Computed values

HSE06 predicts that EuH₈KN₄ (C2/c, no. 15) has a computed band gap of 2.5 eV.